DFT results

formula; space group; system; functional; mean surface energy [J/m²]; mean tensile surface stress averaged over directions [N/m]
YPd2Ga3(10-11); P6/mmm, hexagonal; outermost layer YGa2, subsurface Pd and, on the other side, outermost layer Pd, subsurface Ga; r2SCAN meta-GGA; 1.47; 1.9